Task: estimate the HSE06 result for 8H-ZnS in P63mc, No. 186 (under biaxial strain of +1.2% in the (11-20) plane).
Answer: calculated smallest direct gap 3.178 eV, energy relative to the unstrained cell 2.050 meV/atom and mean in-plane stress, positive in tension 1.553 GPa
Measurements on unstrained ZnS (8H, P63mc) find a band gap of 3.83 eV.